Calculated properties

## (110)-oriented AuRu$_4$Sc$_5$ surface (P4/mmm), slab thickness = 9.1 Å
r²SCAN results
density of states within about 0.2 eV of the Fermi level: 0.781 states/eV per atom

## AlAu$_2$Pd$_5$ (I4/mmm), neutral missing Al atom (VAl), 32-atom simulation cell
GAM results
density of states within about 0.4 eV of the Fermi level: 0.868 states/eV per atom